First-principles data

Formula  Symmetry  Case  Functional  N(E) within ~0.2 eV of E_F [states/eV per atom]
Rh2In2Sn  P-3m1  (10-10) surface, 11.5 Å film  PBEsol  0.576
zirconium monochloride  P-3m1, no. 164  isolated sheet, 1-layer slab  r²SCAN+SOC  0.541